{"formula": "ScSbTe", "sg": "Pnma, orthorhombic", "xc": "HSE06", "theoretical Eg^dir [eV]": 0.78, "theoretical band gap with SOC [eV]": 0.22, "theoretical smallest direct gap including spin–orbit coupling (SOC) [eV]": 0.71}
{"formula": "Cs3Tl3CdCl8", "sg": "R-3m, rhombohedral", "xc": "HSE06", "theoretical Eg^dir [eV]": 4.60, "theoretical band gap with SOC [eV]": 4.35, "theoretical smallest direct gap including spin–orbit coupling (SOC) [eV]": 4.35}
{"formula": "NbOIBr2", "sg": "C2, monoclinic", "xc": "HSE06", "theoretical Eg^dir [eV]": 1.98, "theoretical band gap with SOC [eV]": 1.86, "theoretical smallest direct gap including spin–orbit coupling (SOC) [eV]": 1.87}
{"formula": "Sr2PdZrO6", "sg": "P2_1/c, monoclinic", "xc": "r2SCAN", "theoretical Eg^dir [eV]": 1.64}
{"formula": "Na2CuMgBr5", "sg": "Cmc2_1, orthorhombic", "xc": "HSE06", "theoretical Eg^dir [eV]": 3.36, "theoretical band gap with SOC [eV]": 3.35}
{"formula": "Rb2Ag2BaCl6", "sg": "C2/m, monoclinic", "xc": "HSE06", "theoretical Eg^dir [eV]": 4.50, "theoretical band gap with SOC [eV]": 4.38}
{"formula": "BaSr2MgSe4", "sg": "Cmcm, orthorhombic", "xc": "r2SCAN+rVV10", "theoretical Eg^dir [eV]": 2.57}
{"formula": "Ca2MgAs2", "sg": "Cmc2_1, orthorhombic", "xc": "HSE06", "theoretical Eg^dir [eV]": 2.17, "theoretical band gap with SOC [eV]": 1.82}